Simulation summary

formula	method	valence band offset (Ge relative to As2Te3) [eV]	conduction band offset (Ge relative to As2Te3) [eV]
cubic Ge(100)/monoclinic As2Te3(100) heterointerface	r2SCAN+rVV10 with HSE06 band edges	0.488	0.494